crystal & symmetry & functional & volume [Å³/atom] \\
\hline
SrLa$_3$Rh & P6$_3$/mmc, No. 194 & r²SCAN & 38.1 \\